Relaxed structures from a DFT study of interstitial B at the 90° Shockley partial in Ge (Fd-3m)

They can include metastable forms and reference structures, such as a clean host or a free molecule. Learned potentials proposed many of the starting structures, and made any amorphous part.

The defect in the dipole's cell (BGe576, charge -3), relaxed in r2SCAN:
577
Lattice="19.6782 -19.7375 0.0104 21.9969 19.7375 -0.0297 0 0 16.0607" pbc="T T T"
Ge 20.515 -16.858 0.007
Ge 22.794 -16.023 0.007
Ge 22.7 -13.567 0.004
Ge 24.976 -12.704 0.004
Ge 18.031 -10.264 0.001
Ge 24.943 -10.266 0.003
Ge 20.35 -9.448 0.002
Ge 20.376 -6.985 0.007
Ge 27.244 -7.024 -0.003
Ge 29.549 -6.262 0.021
Ge 22.697 -6.161 0.006
Ge 29.635 -3.854 0.037
Ge 15.83 -3.686 -0.001
Ge 22.808 -3.699 0.012
Ge 3.821 -2.882 0.013
Ge 18.202 -2.876 0.003
Ge 25.133 -2.866 0.011
Ge 18.516 -0.423 0.011
Ge 25.505 -0.418 -0.004
Ge 1.141 0.414 0.033
Ge 20.85 0.419 -0.003
Ge 35.946 0.357 0.009
Ge 28.281 2.768 -0.01
Ge 21.157 2.873 0.001
Ge 14.361 3.021 0.017
Ge 23.51 3.691 0
Ge 16.663 3.771 0.005
Ge 30.681 6.061 -0.004
Ge 16.725 6.208 0.007
Ge 23.626 6.155 -0.002
Ge 19.029 7.021 -0.002
Ge 25.977 6.953 0.002
Ge 25.992 9.427 -0.011
Ge 12.162 9.471 -0.011
Ge 19.041 9.472 0.003
Ge 28.325 10.25 -0.007
Ge 14.45 10.299 0.027
Ge 21.349 10.29 -0.008
Ge 21.301 12.749 -0.005
Ge 28.286 12.728 -0.022
Ge 16.666 13.645 0.039
Ge 23.612 13.562 -0.015
Ge 23.511 16.023 -0.015
Ge 18.774 16.843 0.031
Ge 31.869 -2.913 0.077
Ge 3.503 -0.416 0.079
Ge 7.952 0.445 0.067
Ge 14.41 12.741 0.071
Ge 36.118 -3.628 0.265
Ge 13.917 0.644 0.274
Ge 11.601 0.65 1.305
Ge 32.666 0.343 1.674
Ge 32.173 2.789 1.838
Ge 11.047 3.004 1.841
Ge 12.194 -6.085 1.934
Ge 12.23 -3.58 1.869
Ge 34.409 3.765 1.949
Ge 8.731 7.083 1.937
Ge 17.061 -16.85 2.007
Ge 19.351 -16.015 2.015
Ge 19.242 -13.559 2.01
Ge 26.139 -13.522 1.996
Ge 14.583 -12.709 2.006
Ge 21.542 -12.737 2.01
Ge 21.501 -10.281 2.009
Ge 14.546 -10.237 2.001
Ge 28.396 -10.229 1.983
Ge 23.801 -9.451 2.012
Ge 30.715 -9.459 2.009
Ge 9.841 -9.447 2.012
Ge 16.872 -9.426 2.012
Ge 16.889 -6.957 2.018
Ge 23.82 -7.003 2.015
Ge 30.712 -7.032 2.019
Ge 9.842 -6.938 1.999
Ge 19.228 -6.155 2.016
Ge 26.125 -6.196 2.009
Ge 26.214 -3.751 2.013
Ge 5.026 -3.696 2.025
Ge 19.327 -3.692 2.023
Ge 28.535 -3.009 2.035
Ge 21.67 -2.87 2.015
B 35.111 -2.908 2.026
Ge 7.349 -2.833 2.036
Ge 14.673 -2.816 1.986
Ge 34.895 -0.75 1.959
Ge 28.837 -0.582 2.049
Ge 21.935 -0.413 2.015
Ge 17.483 0.426 2.039
Ge 24.296 0.396 1.977
Ge 39.372 0.424 1.985
Ge 24.666 2.848 1.995
Ge 4.276 2.886 2.009
Ge 17.722 2.884 2.015
Ge 27.072 3.622 1.984
Ge 20.043 3.712 2.01
Ge 6.52 3.771 1.977
Ge 13.276 3.902 1.997
Ge 27.176 6.111 1.99
Ge 20.15 6.172 2.005
Ge 34.261 6.216 1.999
Ge 13.305 6.308 2.009
Ge 15.612 7.049 2.01
Ge 22.475 6.993 2
Ge 29.517 9.389 1.983
Ge 15.608 9.478 2.016
Ge 22.502 9.457 1.998
Ge 17.897 10.308 2.004
Ge 24.828 10.271 1.993
Ge 24.792 12.74 1.993
Ge 17.833 12.754 2.002
Ge 20.127 13.576 1.996
Ge 27.114 13.571 1.99
Ge 20.026 16.031 1.989
Ge 22.315 16.847 1.987
Ge 22.017 19.312 1.994
Ge 32.961 -6.083 2.076
Ge 33.122 -3.593 2.097
Ge 15.172 -0.385 2.082
Ge 4.678 0.432 2.085
Ge 29.557 6.88 2.062
Ge 7.089 -0.36 2.193
Ge 30.826 0.299 3.198
Ge 11.74 -0.36 3.607
Ge 36.149 -3.631 3.762
Ge 11.125 -2.768 3.905
Ge 35.906 0.364 3.901
Ge 30.689 2.73 3.871
Ge 9.893 3.858 3.862
Ge 9.882 6.281 3.92
Ge 20.522 -16.855 4.024
Ge 22.799 -16.016 4.026
Ge 15.751 -13.571 4.013
Ge 22.697 -13.566 4.018
Ge 18.065 -12.746 4.02
Ge 24.983 -12.735 4.014
Ge 11.019 -10.31 4.011
Ge 18.028 -10.279 4.017
Ge 24.939 -10.294 4.015
Ge 20.345 -9.463 4.019
Ge 27.231 -9.476 4
Ge 13.338 -9.417 3.997
Ge 27.224 -7.055 4.017
Ge 20.368 -7.002 4.02
Ge 13.354 -6.918 3.978
Ge 29.536 -6.329 4.026
Ge 22.683 -6.179 4.022
Ge 8.68 -6.066 4.019
Ge 15.713 -6.122 4.024
Ge 29.569 -3.934 4.037
Ge 22.778 -3.724 4.02
Ge 15.785 -3.644 4.035
Ge 8.664 -3.544 4.016
Ge 3.791 -2.892 4.023
Ge 18.175 -2.859 4.033
Ge 25.096 -2.924 4.019
Ge 25.289 -0.472 4.021
Ge 3.477 -0.426 4.03
Ge 38.265 -0.421 3.988
Ge 27.594 0.285 3.976
Ge 1.149 0.419 4.009
Ge 20.835 0.423 4.046
Ge 28.141 2.712 4.013
Ge 35.544 2.836 3.953
Ge 14.297 2.909 3.98
Ge 21.165 2.876 4.016
Ge 7.63 3.014 4.011
Ge 16.609 3.717 4.016
Ge 23.519 3.697 3.998
Ge 37.848 3.697 3.986
Ge 30.696 5.777 3.999
Ge 16.703 6.172 4.014
Ge 23.634 6.165 4.001
Ge 32.947 6.929 3.981
Ge 19.011 6.998 4.01
Ge 25.988 6.961 3.987
Ge 12.169 7.078 4.014
Ge 26.012 9.444 3.992
Ge 12.161 9.496 4.021
Ge 19.031 9.453 4.004
Ge 14.461 10.288 4.017
Ge 21.339 10.277 4.004
Ge 28.355 10.274 3.985
Ge 14.432 12.72 4.017
Ge 21.292 12.736 3.996
Ge 28.336 12.774 3.988
Ge 16.679 13.642 3.974
Ge 23.6 13.551 3.996
Ge 23.49 16.01 3.992
Ge 18.797 16.844 3.959
Ge 18.476 -0.405 4.095
Ge 14.033 0.446 4.063
Ge 31.82 -3.074 4.207
Ge 8.059 0.625 4.296
Ge 31.107 -0.933 5.193
Ge 10.365 0.642 5.343
Ge 35.187 -2.948 5.945
Ge 28.747 -0.725 5.9
Ge 10.93 2.983 5.869
Ge 29.53 6.913 5.907
Ge 17.046 -16.862 6.03
Ge 19.341 -16.029 6.035
Ge 19.237 -13.571 6.03
Ge 26.13 -13.516 6.037
Ge 14.544 -12.756 6.012
Ge 21.537 -12.75 6.031
Ge 14.523 -10.273 6
Ge 21.49 -10.296 6.03
Ge 28.389 -10.264 6.003
Ge 9.834 -9.454 6.012
Ge 16.855 -9.453 6.02
Ge 23.79 -9.476 6.024
Ge 30.69 -9.469 6.04
Ge 16.883 -6.982 6.019
Ge 23.794 -7.035 6.031
Ge 9.838 -6.949 6.024
Ge 19.222 -6.171 6.027
Ge 26.095 -6.247 6.028
Ge 12.185 -6.094 6.001
Ge 26.132 -3.825 6.036
Ge 5.008 -3.719 6.018
Ge 19.328 -3.708 6.029
Ge 12.213 -3.592 5.983
Ge 28.428 -3.109 6.028
Ge 21.671 -2.878 6.03
Ge 7.311 -2.831 6.012
Ge 34.922 -0.484 5.957
Ge 21.941 -0.42 6.045
Ge 24.263 0.417 6.028
Ge 39.408 0.416 5.982
Ge 31.992 2.68 6.038
Ge 4.279 2.893 6.023
Ge 17.705 2.878 6.029
Ge 24.638 2.868 6.015
Ge 34.3 3.638 5.967
Ge 13.24 3.748 5.997
Ge 20.038 3.706 6.021
Ge 27.021 3.671 5.99
Ge 6.527 3.788 6.04
Ge 27.154 6.146 5.998
Ge 34.217 6.127 5.96
Ge 13.276 6.193 6.004
Ge 20.146 6.17 6.018
Ge 8.738 7.043 5.957
Ge 15.579 7.007 6.016
Ge 22.475 6.984 6.009
Ge 22.499 9.448 6.008
Ge 29.503 9.408 5.995
Ge 15.591 9.451 6.02
Ge 17.883 10.297 5.997
Ge 24.826 10.257 6.001
Ge 24.783 12.725 5.999
Ge 17.833 12.753 5.97
Ge 20.132 13.564 6.003
Ge 27.104 13.551 5.994
Ge 19.998 16.018 5.969
Ge 22.298 16.845 5.989
Ge 22.072 19.319 6.003
Ge 30.689 -7.053 6.05
Ge 33.003 -6.313 6.087
Ge 32.988 -3.91 6.141
Ge 14.624 -2.814 6.068
Ge 6.808 -0.39 6.121
Ge 4.506 0.425 6.062
Ge 17.306 0.434 6.105
Ge 14.884 -0.346 6.207
Ge 32.668 0.33 6.498
Ge 10.228 -0.392 7.62
Ge 10.841 -2.806 7.913
Ge 27.798 0.324 7.918
Ge 30.614 3.563 7.948
Ge 9.895 3.839 7.91
Ge 20.524 -16.86 8.041
Ge 22.801 -16.021 8.041
Ge 15.735 -13.575 8.025
Ge 22.707 -13.564 8.037
Ge 18.054 -12.746 8.035
Ge 24.984 -12.698 8.037
Ge 11.002 -10.32 8.021
Ge 18.019 -10.277 8.034
Ge 24.952 -10.256 8.035
Ge 13.338 -9.467 8.01
Ge 20.34 -9.457 8.036
Ge 27.254 -9.44 8.012
Ge 13.37 -6.975 7.992
Ge 20.364 -6.994 8.04
Ge 27.271 -7.002 8.032
Ge 8.604 -6.152 8.027
Ge 15.723 -6.164 8.029
Ge 22.685 -6.172 8.039
Ge 36.316 -3.787 7.979
Ge 8.517 -3.675 8.024
Ge 15.825 -3.692 8.034
Ge 22.783 -3.709 8.046
Ge 3.809 -2.888 8.038
Ge 18.197 -2.879 8.039
Ge 25.109 -2.894 8.038
Ge 18.508 -0.423 8.05
Ge 25.417 -0.439 7.991
Ge 38.343 -0.437 7.995
Ge 36.023 0.348 7.957
Ge 20.84 0.422 8.042
Ge 28.187 2.786 7.967
Ge 35.518 2.798 7.99
Ge 7.68 2.912 8.021
Ge 21.151 2.878 8.037
Ge 14.362 3.021 8.047
Ge 23.505 3.696 8.028
Ge 37.823 3.694 8.007
Ge 16.663 3.776 8.033
Ge 30.633 6.073 7.959
Ge 16.723 6.215 8.029
Ge 23.621 6.161 8.022
Ge 9.872 6.26 7.965
Ge 32.994 6.904 7.981
Ge 12.171 7.033 8.009
Ge 19.026 7.031 8.022
Ge 25.973 6.956 8.008
Ge 25.987 9.43 8.016
Ge 12.165 9.451 8.019
Ge 19.035 9.485 8.015
Ge 28.323 10.245 8.003
Ge 21.348 10.286 8.016
Ge 21.301 12.743 8.012
Ge 28.281 12.726 8.01
Ge 16.72 13.517 8.01
Ge 23.611 13.558 8.01
Ge 23.495 16.018 8.001
Ge 18.891 16.831 8.008
Ge 29.584 -6.209 8.054
Ge 29.616 -3.767 8.062
Ge 3.516 -0.42 8.114
Ge 1.164 0.412 8.071
Ge 7.949 0.442 8.099
Ge 14.472 10.229 8.052
Ge 14.45 12.648 8.082
Ge 31.942 -3.02 8.159
Ge 13.918 0.644 8.306
Ge 32.538 -0.688 8.715
Ge 11.601 0.649 9.335
Ge 34.805 -0.643 9.825
Ge 12.226 -3.582 9.9
Ge 11.047 3.002 9.872
Ge 17.055 -16.86 10.032
Ge 19.349 -16.02 10.042
Ge 19.243 -13.562 10.038
Ge 26.134 -13.532 10.028
Ge 14.503 -12.808 10.031
Ge 21.544 -12.735 10.04
Ge 14.498 -10.309 10.027
Ge 21.506 -10.278 10.039
Ge 28.381 -10.254 10.016
Ge 9.838 -9.453 10.032
Ge 16.836 -9.47 10.043
Ge 30.694 -9.503 10.036
Ge 23.808 -9.442 10.043
Ge 30.685 -7.088 10.047
Ge 16.868 -6.989 10.049
Ge 23.831 -6.99 10.044
Ge 9.837 -6.94 10.028
Ge 19.212 -6.173 10.05
Ge 26.141 -6.173 10.037
Ge 12.19 -6.089 9.964
Ge 26.229 -3.72 10.043
Ge 35.227 -3.038 10.044
Ge 14.669 -2.817 10.017
Ge 28.732 -0.462 9.999
Ge 21.947 -0.418 10.049
Ge 24.317 0.402 10.023
Ge 39.387 0.414 10.016
Ge 31.69 2.759 10.032
Ge 4.279 2.88 10.04
Ge 17.721 2.891 10.049
Ge 24.66 2.855 10.028
Ge 34.173 3.505 9.991
Ge 27.061 3.627 10.016
Ge 20.044 3.723 10.048
Ge 6.521 3.763 10.008
Ge 13.276 3.898 10.028
Ge 34.157 6.033 9.993
Ge 27.137 6.112 10.015
Ge 20.144 6.187 10.038
Ge 13.307 6.301 10.041
Ge 29.502 6.905 10.011
Ge 15.618 7.032 10.048
Ge 22.476 6.994 10.033
Ge 8.723 7.064 9.969
Ge 29.504 9.411 10.012
Ge 22.494 9.459 10.032
Ge 17.904 10.295 10.04
Ge 24.823 10.269 10.024
Ge 17.856 12.739 10.042
Ge 24.783 12.74 10.027
Ge 20.147 13.557 10.03
Ge 27.107 13.57 10.021
Ge 20.038 16.006 10.025
Ge 22.319 16.841 10.02
Ge 22.03 19.307 10.027
Ge 32.983 -6.321 10.116
Ge 5.008 -3.698 10.059
Ge 19.319 -3.704 10.059
Ge 21.666 -2.876 10.055
Ge 28.544 -2.928 10.072
Ge 7.336 -2.835 10.068
Ge 15.17 -0.384 10.116
Ge 4.679 0.427 10.123
Ge 17.48 0.431 10.076
Ge 15.619 9.454 10.061
Ge 32.971 -3.911 10.153
Ge 7.089 -0.362 10.228
Ge 31.032 0.356 10.247
Ge 11.738 -0.359 11.637
Ge 11.12 -2.767 11.933
Ge 35.813 0.34 11.906
Ge 9.894 3.853 11.893
Ge 20.528 -16.856 12.048
Ge 15.736 -13.588 12.033
Ge 22.701 -13.563 12.047
Ge 18.055 -12.753 12.042
Ge 24.986 -12.73 12.044
Ge 11.006 -10.315 12.038
Ge 18.025 -10.285 12.044
Ge 24.945 -10.285 12.045
Ge 20.346 -9.46 12.046
Ge 27.235 -9.463 12.03
Ge 13.333 -9.435 12.026
Ge 20.377 -6.997 12.048
Ge 27.235 -7.034 12.046
Ge 13.345 -6.929 12.007
Ge 29.544 -6.301 12.046
Ge 8.675 -6.066 12.047
Ge 8.658 -3.544 12.044
Ge 38.211 -0.435 11.973
Ge 1.143 0.416 12.049
Ge 35.503 2.812 11.981
Ge 14.297 2.911 12.013
Ge 7.631 3.01 12.043
Ge 23.532 3.692 12.047
Ge 37.822 3.679 11.996
Ge 23.631 6.162 12.038
Ge 9.881 6.274 11.952
Ge 33.007 6.91 12.017
Ge 25.985 6.959 12.031
Ge 12.168 7.068 12.044
Ge 26.004 9.444 12.028
Ge 21.336 10.277 12.045
Ge 28.346 10.276 12.023
Ge 21.288 12.736 12.048
Ge 28.33 12.777 12.021
Ge 23.596 13.551 12.036
Ge 23.47 16.009 12.043
Ge 18.888 16.844 12.038
Ge 22.804 -16.015 12.052
Ge 22.697 -6.163 12.05
Ge 15.706 -6.133 12.053
Ge 29.574 -3.894 12.063
Ge 36.314 -3.761 12.119
Ge 22.81 -3.704 12.054
Ge 15.78 -3.65 12.065
Ge 31.82 -3.024 12.131
Ge 3.775 -2.893 12.062
Ge 18.173 -2.862 12.065
Ge 25.136 -2.879 12.056
Ge 3.471 -0.427 12.067
Ge 18.485 -0.406 12.125
Ge 25.387 -0.423 12.055
Ge 27.735 0.337 12.077
Ge 14.029 0.448 12.094
Ge 20.853 0.421 12.083
Ge 28.18 2.787 12.058
Ge 21.172 2.877 12.051
Ge 30.615 3.58 12.08
Ge 16.608 3.718 12.054
Ge 30.647 6.077 12.058
Ge 16.704 6.173 12.058
Ge 19.009 7.009 12.053
Ge 12.16 9.482 12.052
Ge 19.023 9.469 12.06
Ge 14.471 10.245 12.072
Ge 14.446 12.664 12.108
Ge 16.712 13.538 12.067
Ge 8.06 0.622 12.329
Ge 31.285 -0.649 12.445
Ge 10.365 0.641 13.375
Ge 29.093 -0.639 13.91
Ge 10.931 2.983 13.902
Ge 17.049 -16.861 14.036
Ge 19.345 -16.028 14.049
Ge 14.566 -12.74 14.04
Ge 14.532 -10.262 14.032
Ge 28.388 -10.261 14.03
Ge 9.84 -9.45 14.049
Ge 16.864 -9.445 14.048
Ge 16.891 -6.976 14.048
Ge 9.838 -6.945 14.05
Ge 12.186 -6.092 14.03
Ge 5.006 -3.716 14.049
Ge 12.212 -3.59 14.008
Ge 7.31 -2.83 14.042
Ge 34.913 -0.464 14.013
Ge 39.34 0.408 14.003
Ge 32.019 2.783 14.011
Ge 13.239 3.749 14.031
Ge 34.337 3.662 14.019
Ge 34.248 6.138 14.024
Ge 13.275 6.195 14.04
Ge 8.738 7.045 13.985
Ge 22.478 6.983 14.049
Ge 22.499 9.447 14.047
Ge 29.502 9.432 14.04
Ge 24.826 10.256 14.04
Ge 24.783 12.726 14.036
Ge 27.102 13.555 14.029
Ge 22.028 19.319 14.028
Ge 19.239 -13.567 14.053
Ge 26.13 -13.515 14.066
Ge 21.541 -12.741 14.055
Ge 21.502 -10.282 14.056
Ge 23.804 -9.451 14.052
Ge 30.69 -9.466 14.062
Ge 30.678 -7.05 14.072
Ge 23.824 -7 14.057
Ge 19.231 -6.165 14.054
Ge 26.129 -6.184 14.054
Ge 32.97 -6.246 14.108
Ge 32.917 -3.825 14.14
Ge 19.341 -3.702 14.056
Ge 26.216 -3.739 14.07
Ge 28.538 -3.016 14.078
Ge 21.688 -2.871 14.061
Ge 35.151 -2.925 14.142
Ge 14.623 -2.814 14.096
Ge 21.985 -0.417 14.072
Ge 4.505 0.426 14.094
Ge 17.309 0.432 14.133
Ge 24.325 0.406 14.08
Ge 32.637 0.376 14.095
Ge 4.278 2.894 14.052
Ge 17.706 2.875 14.062
Ge 24.666 2.859 14.063
Ge 27.063 3.648 14.075
Ge 20.038 3.705 14.053
Ge 6.527 3.788 14.069
Ge 27.136 6.127 14.052
Ge 20.148 6.169 14.052
Ge 29.494 6.939 14.063
Ge 15.579 7.008 14.065
Ge 15.59 9.451 14.087
Ge 17.879 10.304 14.075
Ge 17.826 12.762 14.101
Ge 20.125 13.571 14.056
Ge 19.988 16.027 14.086
Ge 22.29 16.848 14.059
Ge 6.807 -0.389 14.153
Ge 14.885 -0.345 14.234
Ge 10.23 -0.392 15.65
Ge 10.844 -2.806 15.942
Ge 31.325 -0.519 15.903
Ge 9.895 3.845 15.941
Ge 27.24 -9.453 16.039
Ge 13.353 -9.447 16.042
Ge 13.377 -6.962 16.02
Ge 38.283 -0.422 16.038
Ge 27.96 0.292 15.968
Ge 35.577 2.835 16.032
Ge 30.73 3.548 16.012
Ge 37.868 3.707 16.017
Ge 9.873 6.268 15.996
Ge 33.029 6.942 16.032
Ge 12.17 7.049 16.041
Ge 15.754 -13.558 16.056
Ge 18.068 -12.734 16.061
Ge 11.015 -10.295 16.058
Ge 8.609 -6.151 16.058
Ge 15.731 -6.154 16.057
Ge 8.521 -3.675 16.05
Ge 7.68 2.915 16.052
